Q: What does r²SCAN+rVV10 give for Cr1 Se2 Te4 W2 (P3m1) (no spin)?
A: The average DOS within approximately ±0.4 eV of the Fermi level is 0.369 states/eV per atom.

Q: What does HISS give for Cu1 Se6 Y3 (P-1) (+2% uniaxial strain along [001])?
A: The atomic volume is 25.4 Å³/atom.

Q: What does r²SCAN+D3(BJ) give for Se6 Sn1 Ti2 (P-31m)?
A: The crystal density is 5.409 g cm⁻³, the mean NN distance is 2.586 angstrom, the lattice parameter a is 6.355 angstrom, the lattice parameter c is 6.041 angstrom and the mean distance between the titanium site and the 6 closest atoms is 2.572 angstrom.

Q: What does DFT-r2SCAN give for CuCdHgGaS4 (I-4)?
A: The crystal density is 5.427 g cm⁻³, the mean NN distance is 2.368 angstrom, the lattice parameter a is 5.551 angstrom, the lattice parameter c is 11.41 angstrom and the mean distance between the sulfur site and the 4 closest atoms is 2.431 angstrom.

Task: estimate the vdW-DF2 result for C15H15N3O2 (P-1) (at 3 GPa).
Answer: m_e* 2.57 m0

Q: What does WC give for F2 O1 Sn2 (P42/nmc) (remark: doubtful: it includes the strain energy of another functional's geometry)?
A: The formation energy per atom is -1.83 eV per atom.

Task: estimate the DFT-r2SCAN result for Mo2 Ru1 Te4 (P-1) (remark: doubtful: the gap is so narrow that the bands may be inverted).
Answer: m_e* 0.31 m0

Task: estimate the DFT-r2SCAN result for La2 O3 (Pnma) (+1% biaxial strain in the (100) plane, other dimensions held).
Answer: mean NN distance 2.415 angstrom, shortest O nearest-neighbour distance 2.367 angstrom and longest O–X distance (X = first-shell neighbor) 2.807 angstrom